Computed values

An O atom (bonded to 2 In and 2 Zn; 2.47 Å from the defect) at an O vacancy holding two H (charge 0; as two H on metals; the missing O was bonded to 3 In and 1 Zn; nearest metals In at 2.1 Å, Zn at 2.1 Å, In at 2.2 Å, In at 2.6 Å and Zn at 2.9 Å) in In-Zn-O in the amorphous phase (In:Zn at. ratio 1:3) was studied in r2SCAN (remark: such values missed their lab check; a learned potential made the glass), where its nuclear quadrupole coupling constant C_Q of ¹⁷O equals 2.96 MHz and its quadrupole asymmetry parameter η equals 0.76.

Within HSE06 on r²SCAN geometries, an O atom (bonded to 2 In, 1 Ga and 1 Zn at 1.85 to 2.13 Å) in amorphous InGaZnO4 (defect-free, quenched sample 6) (remark: such values missed their lab check; a learned potential made the glass) is found to have a nuclear quadrupole coupling constant C_Q of ¹⁷O of 1.44 MHz.

Within r2SCAN, an O atom (bonded to 4 In; 3.92 Å from the defect) at an O vacancy holding one H (charge -1; as H on metal; the missing O was bonded to 3 In; nearest metals In at 2.1 Å, In at 2.2 Å, In at 2.4 Å, Ga at 2.9 Å and In at 3.5 Å) in amorphous indium gallium zinc oxide with an atomic ratio of In:Ga:Zn = 10:1:1 (remark: such values missed their lab check; a learned potential made the glass; it may ionize in a larger cell; metals trap two of the electrons, and in HSE06 such forms are almost never as stable as charge +1; includes a lasting rearrangement of the glass) is found to have a nuclear quadrupole coupling constant C_Q of ¹⁷O of 1.91 MHz and a quadrupole asymmetry parameter η of 0.87.

An O atom (bonded to 3 Ga and 1 Zn at 1.94 to 2.07 Å) in amorphous indium gallium zinc oxide with an atomic ratio of In:Ga:Zn = 1:3:2 (non-defective cell, melt-quench realization 3) was studied in r2SCAN (remark: such values missed their lab check; a learned potential made the glass), where its nuclear quadrupole coupling constant C_Q of ¹⁷O equals -1.92 MHz and its quadrupole asymmetry parameter η equals 0.11.

Within HSE06 on r²SCAN geometries, an O atom (bonded to 4 In; 3.34 Å from the defect) at an O vacancy holding one H (charge +1; as H on metal; the missing O was bonded to 2 In and 1 Ga; nearest metals In at 1.9 Å, In at 2.1 Å, Ga at 2.6 Å, Ga at 3.1 Å and Ga at 3.3 Å) in In-Ga-O in the amorphous phase (In:Ga at. ratio 2:1) (remark: such values missed their lab check; a learned potential made the glass) is found to have a nuclear quadrupole coupling constant C_Q of ¹⁷O of -2.18 MHz.

Within HSE06 on r²SCAN geometries, an O atom (bonded to 1 In and 3 Zn at 1.93 to 2.18 Å) (the lower in coupling of 2 such) in amorphous In-Zn oxide (In:Zn = 1:1) (defect-free, quenched sample 2) (remark: such values missed their lab check; a learned potential made the glass) is found to have a nuclear quadrupole coupling constant C_Q of ¹⁷O of -2.21 MHz.

An O atom (bonded to 3 In at 2.05 to 2.11 Å) in In₂O₃ (amorphous) (non-defective cell, melt-quench realization 3) was studied in HSE06 on r²SCAN geometries (remark: such values missed their lab check; a learned potential made the glass), where its nuclear quadrupole coupling constant C_Q of ¹⁷O equals 5.39 MHz.

An O atom (bonded to 1 In and 2 Ga at 1.85 to 2.08 Å) in amorphous indium gallium zinc oxide with an atomic ratio of In:Ga:Zn = 4:2:3 (non-defective cell, melt-quench realization 1) was studied in r²SCAN with semicore states (remark: such values missed their lab check; a learned potential made the glass), where its nuclear quadrupole coupling constant C_Q of ¹⁷O equals 5.63 MHz.

Within r²SCAN with semicore states, an O atom (bonded to 2 In and 2 Ga at 1.90 to 2.51 Å) in amorphous In-Ga-Zn oxide (In:Ga:Zn = 4:1:1) (defect-free, quenched sample 3) (remark: such values missed their lab check; a learned potential made the glass) is found to have a nuclear quadrupole coupling constant C_Q of ¹⁷O of 3.71 MHz.

Within r2SCAN, an O atom (bonded to 2 In, 1 Ga and 1 Zn; 2.63 Å from the defect) at interstitial H (charge -1; as H on metal; nearest metals Zn at 1.6 Å, Zn at 1.9 Å, Zn at 2.8 Å, Zn at 3.0 Å and In at 3.1 Å) in amorphous In-Ga-Zn oxide (In:Ga:Zn = 2:1:3) (remark: such values missed their lab check; a learned potential made the glass; the structure isn't a minimum in HSE06; usually not the lowest form at this charge) is found to have a nuclear quadrupole coupling constant C_Q of ¹⁷O of 3.05 MHz and a quadrupole asymmetry parameter η of 0.30.

An O atom (bonded to 2 Ga and 2 Zn; 3.89 Å from the defect) at an O vacancy holding two H (charge 0; as two H on metals; the missing O was bonded to 2 In, 1 Ga and 1 Zn; nearest metals Zn at 1.9 Å, Ga at 2.1 Å, In at 2.5 Å, In at 3.1 Å and In at 3.6 Å) in amorphous indium gallium zinc oxide with an atomic ratio of In:Ga:Zn = 3:2:1 was studied in LAK on r²SCAN geometries (remark: such values missed their lab check; a learned potential made the glass), where its nuclear quadrupole coupling constant C_Q of ¹⁷O equals -3.38 MHz.

An O atom (bonded to 1 In and 3 Zn at 1.96 to 2.13 Å) (the higher in coupling of 2 such) in In-Zn-O in the amorphous phase (In:Zn at. ratio 1:5) (non-defective cell, melt-quench realization 2) was studied in r²SCAN with semicore states (remark: such values missed their lab check; a learned potential made the glass), where its nuclear quadrupole coupling constant C_Q of ¹⁷O equals 1.83 MHz.

An O atom (bonded to 2 Ga and 1 Zn; 2.22 Å from the defect) at an O vacancy (charge +2; the missing O was bonded to 2 Ga and 1 Zn; nearest metals Ga at 2.1 Å, Zn at 2.4 Å, Zn at 3.1 Å, Ga at 3.2 Å and Zn at 3.5 Å) in amorphous indium gallium zinc oxide with an atomic ratio of In:Ga:Zn = 1:1:2 was studied in LAK on r²SCAN geometries (remark: such values missed their lab check; a learned potential made the glass), where its nuclear quadrupole coupling constant C_Q of ¹⁷O equals 4.83 MHz.

An O atom (bonded to 1 Ga and 2 Zn; 2.45 Å from the defect) at interstitial H (charge +1; as a hydroxyl; nearest metals Zn at 2.6 Å, In at 2.8 Å, Zn at 2.8 Å, In at 2.9 Å and Ga at 3.0 Å) in amorphous indium gallium zinc oxide with an atomic ratio of In:Ga:Zn = 5:1:3 was studied in LAK on r²SCAN geometries (remark: such values missed their lab check; a learned potential made the glass; includes a lasting rearrangement of the glass), where its nuclear quadrupole coupling constant C_Q of ¹⁷O equals 4.40 MHz.

Within r²SCAN with semicore states, an O atom (bonded to 2 Ga and 1 Zn at 1.82 to 1.98 Å) (the higher in coupling of 2 such) in Ga-Zn-O in the amorphous phase (Ga:Zn at. ratio 1:1) (non-defective cell, melt-quench realization 2) (remark: such values missed their lab check; a learned potential made the glass) is found to have a nuclear quadrupole coupling constant C_Q of ¹⁷O of 5.51 MHz.

Within LAK on r²SCAN geometries, an O atom (bonded to 2 In and 1 Ga at 1.81 to 2.08 Å) in amorphous indium gallium zinc oxide with an atomic ratio of In:Ga:Zn = 3:1:2 (non-defective cell, melt-quench realization 4) (remark: such values missed their lab check; a learned potential made the glass) is found to have a nuclear quadrupole coupling constant C_Q of ¹⁷O of 3.87 MHz.

Within r2SCAN, an O atom (bonded to 1 In, 1 Ga and 2 Zn; 3.54 Å from the defect) at an O vacancy holding one H (charge +1; as H on metal; the missing O was bonded to 2 In and 2 Zn; nearest metals Zn at 2.0 Å, In at 2.2 Å, Zn at 2.2 Å, In at 2.3 Å and Ga at 3.7 Å) in amorphous In-Ga-Zn oxide (In:Ga:Zn = 5:1:6) (remark: such values missed their lab check; a learned potential made the glass) is found to have a nuclear quadrupole coupling constant C_Q of ¹⁷O of 2.95 MHz and a quadrupole asymmetry parameter η of 0.56.

An O atom (bonded to 2 In and 1 Zn at 1.88 to 2.12 Å) in amorphous indium gallium zinc oxide with an atomic ratio of In:Ga:Zn = 2:1:1 (non-defective cell, melt-quench realization 4) was studied in LAK on r²SCAN geometries (remark: such values missed their lab check; a learned potential made the glass), where its nuclear quadrupole coupling constant C_Q of ¹⁷O equals 3.66 MHz.

An O atom (bonded to 3 Ga; 3.70 Å from the defect) at interstitial H (charge -1; as a hydroxyl; nearest metals Ga at 2.6 Å, Ga at 2.6 Å, Ga at 2.8 Å, Ga at 2.9 Å and Ga at 3.1 Å) in Ga₂O₃ (amorphous) was studied in r2SCAN (remark: such values missed their lab check; a learned potential made the glass; metals trap two of the electrons, and in HSE06 such forms are almost never as stable as charge +1; includes a lasting rearrangement of the glass), where its nuclear quadrupole coupling constant C_Q of ¹⁷O equals 5.63 MHz and its quadrupole asymmetry parameter η equals 0.07.

Within r2SCAN, an O atom (bonded to 2 In and 1 Zn; to 3 In and 1 Zn without the defect; 2.20 Å from the defect) at interstitial H (charge -1; as a hydroxyl; nearest metals Zn at 2.4 Å, Zn at 2.5 Å, In at 2.7 Å, In at 2.7 Å and In at 3.5 Å) in amorphous In-Zn oxide (In:Zn = 5:1) (remark: such values missed their lab check; a learned potential made the glass; it may ionize in a larger cell; metals trap two of the electrons, and in HSE06 such forms are almost never as stable as charge +1; includes a lasting rearrangement of the glass) is found to have a nuclear quadrupole coupling constant C_Q of ¹⁷O of -3.79 MHz and a quadrupole asymmetry parameter η of 0.78.

Within r2SCAN, an O atom (bonded to 2 In and 1 Ga; 3.92 Å from the defect) at interstitial H (charge +1; as a hydroxyl; nearest metals Zn at 2.3 Å, In at 2.5 Å, Zn at 2.6 Å, In at 2.6 Å and In at 2.8 Å) in amorphous In-Ga-Zn oxide (In:Ga:Zn = 2:2:1) (remark: such values missed their lab check; a learned potential made the glass) is found to have a nuclear quadrupole coupling constant C_Q of ¹⁷O of 5.86 MHz and a quadrupole asymmetry parameter η of 0.21.

An O atom (bonded to 1 Ga and 3 Zn at 1.85 to 2.13 Å) in amorphous In-Ga-Zn oxide (In:Ga:Zn = 1:3:6) (defect-free, quenched sample 4) was studied in r2SCAN (remark: such values missed their lab check; a learned potential made the glass), where its nuclear quadrupole coupling constant C_Q of ¹⁷O equals 1.86 MHz and its quadrupole asymmetry parameter η equals 0.77.

Within LAK on r²SCAN geometries, an O atom (bonded to 4 Zn; 2.60 Å from the defect) at interstitial H (charge -1; as a hydroxyl; nearest metals Ga at 2.3 Å, Zn at 2.4 Å, Ga at 2.7 Å, Ga at 2.8 Å and Zn at 2.9 Å) in amorphous Ga-Zn oxide (Ga:Zn = 1:2) (remark: such values missed their lab check; a learned potential made the glass; metals trap two of the electrons, and in HSE06 such forms are almost never as stable as charge +1) is found to have a nuclear quadrupole coupling constant C_Q of ¹⁷O of 4.90 MHz.

Within LAK on r²SCAN geometries, an O atom (bonded to 2 Ga; to 2 Ga and 1 Zn without the defect; 2.51 Å from the defect) at an O vacancy holding two H (charge 0; as two H on metals; the missing O was bonded to 1 In and 2 Ga; nearest metals Ga at 1.8 Å, In at 2.1 Å, Ga at 2.5 Å, Zn at 3.3 Å and Ga at 3.4 Å) in amorphous indium gallium zinc oxide with an atomic ratio of In:Ga:Zn = 2:3:1 (remark: such values missed their lab check; a learned potential made the glass) is found to have a nuclear quadrupole coupling constant C_Q of ¹⁷O of 4.48 MHz.

Within r2SCAN, an O atom (bonded to 2 In and 2 Ga at 1.85 to 2.38 Å) in In-Ga-O in the amorphous phase (In:Ga at. ratio 3:1) (non-defective cell, melt-quench realization 4) (remark: such values missed their lab check; a learned potential made the glass) is found to have a nuclear quadrupole coupling constant C_Q of ¹⁷O of 3.09 MHz and a quadrupole asymmetry parameter η of 0.52.

An O atom (bonded to 2 In and 1 Ga; 2.89 Å from the defect) at an O vacancy (charge 0; the missing O was bonded to 2 In and 1 Ga; nearest metals In at 1.8 Å, In at 2.3 Å, Ga at 3.0 Å, Ga at 3.1 Å and Ga at 3.3 Å) in In-Ga-O in the amorphous phase (In:Ga at. ratio 1:1) was studied in r2SCAN (remark: such values missed their lab check; a learned potential made the glass), where its nuclear quadrupole coupling constant C_Q of ¹⁷O equals 5.87 MHz and its quadrupole asymmetry parameter η equals 0.07.

Within LAK on r²SCAN geometries, an O atom (neighbours Zn at 2.05 Å (which has 4 O), In at 2.05 Å (5 O), Zn at 2.07 Å (4 O), In at 2.28 Å (5 O); 2.5 Å from the defect) at an O vacancy (charge +2; the missing O was bonded to 1 In and 3 Zn; nearest metals Zn at 2.0 Å, Zn at 2.0 Å, Zn at 2.3 Å, In at 2.7 Å and In at 3.3 Å) in In-Zn-O in the amorphous phase (In:Zn at. ratio 2:1) (remark: such values missed their lab check; a learned potential made the glass; the sign means little, as η is near 1) is found to have a nuclear quadrupole coupling constant C_Q of ¹⁷O of -2.24 MHz and a quadrupole asymmetry parameter η of 0.96.